First-principles data

At the LDA level, trigonal Hf2Ta3MoC6 (P-3m1) shows an average DOS within approximately ±0.4 eV of the Fermi level of 0.337 states/eV per atom.

At the LAK level, Au3SbSe4 (I-42m) shows an average DOS within approximately ±0.4 eV of the Fermi level of 0.371 states/eV per atom.